First-principles data

Compound	Symmetry	Case	Method	Remark	Work function Φ [eV]
(100)-oriented ScCo$_2$BSi surface	I4mm	3.6 Å thick	vdW-DF2	-	3.89
TiCu8	I4/mmm	(100) surface, 7.7 Å film	DFT (PBEsol)	-	4.72
(110)-oriented VSnO$_4$ surface	I4$_1$md	6.9 Å thick	DFT (LDA)	doubtful	5.75
(100)-oriented TiRh$_2$Al surface	I4/mmm	6.2 Å thick	HISS	-	4.44
(100)-oriented ZrIrPtZn surface	I$\bar{4}$m2	4.1 Å thick	DFT (r2SCAN)	-	4.13
(100)-oriented Ni$_7$GaAs$_2$ surface	I4/mmm	7.2 Å thick	hybrid DFT (HSE06)	doubtful: the cells may differ in a second way, such as a distortion that only some of them made, so their differences needn't come from the stated change	4.73
LaBi3	I4/mmm	(100) surface, 11.8 Å film	DFT (PBEsol)	-	3.81
(10$\bar{1}$0)-oriented Nb$_3$CN$_2$ surface	P$\bar{6}$2m	8.9 Å thick	N12	-	3.58
(100)-oriented Cu$_2$GeSeTe$_2$ surface	Imm2	6.4 Å thick	DFT (PBEsol)	-	4.67
(110)-oriented Mg$_3$IrAu$_2$ surface	P4/mmm	6.6 Å thick	DFT (r2SCAN)	-	4.20
(100)-oriented Fe$_3$Ir$_8$ surface	C2/m	8.1 Å thick	DFT (PBEsol)	-	5.14
B2 ScZn	Pm-3m	(110) surface, 7.0 Å film	DFT (PBEsol)	-	4.00
(10$\bar{1}$0)-oriented TiPdAl surface	P6$_3$/mmc	15.4 Å thick	r²SCAN+SOC	-	4.88
FePt2Au	P4/mmm	(110) surface, 3.9 Å film	DFT (PBEsol)	-	5.39
Ti3W	Cmcm	(001) surface, 6.6 Å film	HSE12s	-	4.43
(110)-oriented CuIn$_2$Sn$_2$ surface	C2/c	11.2 Å thick	hybrid DFT (HSE06)	-	4.13
(100)-oriented TiAl$_6$ surface	C2/m	9.5 Å thick	DFT (r2SCAN)	-	3.97
(001)-oriented LaZrCu surface	Cmcm	12.3 Å thick	DFT (PBEsol)	-	3.52
(100)-oriented Rh$_2$AgGa$_2$ surface	P4/mbm	10.6 Å thick	HSEsol	doubtful	4.46
β-ZrSi	Cmcm	(100) surface, 7.5 Å film	DFT (r2SCAN)	-	4.00
(110)-oriented Y$_3$CoTe surface	P2$_1$/m	13.8 Å thick	DFT (r2SCAN)	-	3.17
(11$\bar{2}$0)-oriented KPbBi surface	P6$_3$mc	9.3 Å thick	DFT (LDA)	doubtful	2.41
(10$\bar{1}$1)-oriented Ni$_2$Se$_3$ surface	R$\bar{3}$c	5.0 Å thick	DFT (r2SCAN)	-	5.28
(001)-oriented BaPdSn surface	P2$_1$3	10.6 Å thick	DFT (r2SCAN)	-	3.24
FeCo4Ni4	I4/mmm	(001) surface, 5.2 Å film	HISS	doubtful: the k-mesh, or the interpolation on it, may be too coarse	4.33
V$_2$Sn$_2$S$_3$Se$_5$	-	two-dimensional crystal	DFT (r2SCAN)	-	5.95
(110)-oriented TiRu$_5$Al$_4$ surface	P4/mmm	6.4 Å thick	hybrid DFT (HSE06)	-	4.76
(11$\bar{2}$0)-oriented HfPdNiAl surface	P$\bar{6}$m2	4.1 Å thick	DFT (PBEsol)	-	4.48
HfTi$_2$VSe$_8$	-	iodine-on-selenium substitution (next to 1 Hf and 2 Ti) in a sheet, 1/16 substitution	hybrid DFT (HSE06)	doubtful: this k-mesh is coarse for a metal	6.19
(11$\bar{2}$0)-oriented Ag$_6$Al surface	R$\bar{3}$	7.6 Å thick	DFT (LDA)	-	4.35
IrPtGe$_4$	-	(110)-oriented film, approximately 8 Å thick, with Pd on the outermost Ir sites	DFT (PBEsol)	-	4.78
(11$\bar{2}$0)-oriented Ir$_2$CoPt surface	R3m	8.1 Å thick	HISS	doubtful	4.62